{"compound": "Cd6MgZnS6Se2", "space_group": "Fmm2", "method": "DFT (r2SCAN)", "electron effective mass m* [m0]": 0.16}
{"compound": "TeS", "space_group": "P1", "system": "at 1 GPa", "method": "DFT (r2SCAN)", "remark": "doubtful: it relaxed to a cell whose proportions differ from the given one's by over 8%", "volume [Å³ per atom]": 28.5}
{"compound": "K2PdH6", "space_group": "Fm-3m", "method": "SOGGA", "arithmetic mean of the Voigt and Reuss shear moduli [GPa]": 9.27, "modulus of elasticity (Hill average) [GPa]": 23.56, "C11 [GPa]": 28.96, "C12 [GPa]": 11.13, "C44 [GPa]": 9.52}
{"compound": "Tl2YBiS4", "space_group": "P-1", "method": "DFT-PBEsol", "volume [Å³ per atom]": 25.1}
{"compound": "La2STeH2", "space_group": "P-3m1", "system": "+1% uniaxial strain along [1-100]", "method": "DFT-PBEsol", "energy relative to the unstrained structure [meV atom⁻¹]": 0.746, "uniaxial stress σ (positive in tension) [GPa]": 1.222}
{"compound": "PbBi2O6", "space_group": "P-31m", "system": "at 7.5 GPa", "method": "DFT (r2SCAN)", "a [angstrom]": 5.579, "lattice parameter c [angstrom]": 4.939, "ρ_calc [g/cc]": 8.993, "average distance from each atom to its closest neighbor [angstrom]": 2.144}
{"compound": "LaRuZn", "space_group": "P-62m", "method": "HLE17", "computed bandgap energy [eV]": 0.00}
{"compound": "Cu5Si", "space_group": "C2/m", "method": "PET-MAD-S 1.6 (machine-learned potential)", "bulk modulus [GPa]": 140}
{"compound": "Ga2GeIr4Mg4Si", "space_group": "I4mm", "method": "PET-OMat-S (machine-learned potential)", "volume [Å³ per atom]": 17.5}
{"compound": "AgN4NaTa2", "space_group": "P1", "system": "P = 4 GPa", "method": "DFT (r2SCAN)", "largest Na–ligand distance in the first coordination shell [angstrom]": 2.373, "relative volume variation [%]": -3.754}
{"compound": "TaSn2S6", "space_group": "R-3", "method": "r2SCAN+rVV10", "DOS within ~0.2 eV of EF [states/eV per atom]": 0.222}
{"compound": "As3Be4Rb", "space_group": "P4/mmm", "method": "hybrid DFT (HSE06)", "computed bandgap energy [eV]": 1.07}
{"compound": "AsBiCuRb5", "space_group": "R3m", "method": "ωB97X", "computed bandgap energy [eV]": 4.45}
{"compound": "MoRh8", "space_group": "I4/mmm", "system": "-1% biaxial strain in the (001) plane", "method": "AM05", "computed bandgap energy [eV]": 0.00}
{"compound": "Te5V", "space_group": "Cmcm", "method": "PBEsol+DMFT", "largest persistent d-electron local moment in the paramagnet [Bohr magnetons]": 1.457, "largest unscreened (instantaneous) d-shell local moment [Bohr magnetons]": 2.171}
{"compound": "CaCoLa2O12SrTe2", "space_group": "R3", "method": "hybrid DFT (HSE06)", "hole conductivity effective mass (directional harmonic mean) [m0]": 5.267, "largest single-site spin moment (m_max) [Bohr magnetons]": 2.705}